When a niobium substitutional on silicon in wurtz-stannite Cu₂ZnSiS₄ (site fraction 1/4) is calculated with PBEsol+DMFT, the largest persistent d-electron local moment in the paramagnet is 0.952 Bohr magnetons and the highest instantaneous on-site magnetic moment of the d electrons is 1.766 Bohr magnetons.

When Ge substituting for Sb in Ba2ScSbO6 [Fm-3m] (1 in 4) is calculated with MACE-MPA-0 (machine-learned potential), the ΔE_sub is 1.0 eV.

When a (101̄0)-cut slab of Na₃Sr₃Sb₂Bi (roughly 14 angstroms thick, using the ordered phase's crystallographic axes, outermost strontium atoms replaced by europium) is calculated with HSE06, the ionisation energy is 3.2 eV.

When BaAg₂In₂ [P4/nmm, no. 129] is calculated with WC, the DOS near EF (about ±0.2 eV) is 0.660 states/eV per atom.

When the (010) surface of MgLu2TiO6 [P21/c] (8.3 Å film) is calculated with SOGGA, the ionisation energy is 5.9 eV.

We ran HSE12 on neutral interstitial oxygen in Sn₃PtS₅Te₃ [Cm, no. 8] (24-atom host supercell) and found that its DOS near EF (about ±0.4 eV) is 0.071 states/eV per atom.

When the Au₈InSn₂ (001) surface [C2/m, no. 12] (12.9-Å-thick slab) is calculated with PBEsol, the workfunction is 4.5 eV.

When Bi2Si3O9 [P63/m] is calculated with HSE06, the computed maximum gap around the Fermi energy is 5.226 eV and the computed energy separation between the highest filled and lowest empty states is 5.226 eV.